- interstitial O in amorphous In-Zn oxide (In:Zn = 1:3), charge -2, as an oxide ion, with O bonded to Zn at 1.96 Å, Zn at 1.97 Å, In at 2.16 Å: DFT (r2SCAN) (remark: a learned potential made the glass) highest harmonic wavenumber of the defect's atoms, with the host held 504 cm-1, Bader charge of that O -1.30 e
- fluorine interstitial (F_i) in amorphous In-Zn oxide with In:Zn = 1:2, charge -1, F as fluoride, bonded to In (2.21 Å), In (2.23 Å), Zn (2.33 Å): DFT (r2SCAN) (remark: a learned potential made the glass) highest harmonic wavenumber of the defect's atoms, with the host held 340 cm-1, Bader charge of that F -0.81 e